compound, space group, case, functional, strain energy [meV atom⁻¹], average of the two in-plane principal stresses (tension taken as positive) [GPa]
monoclinic Pb5MgSSe5, P2/m, +4.5% equibiaxial strain in (001), DFT (LDA), 25.14, 3.339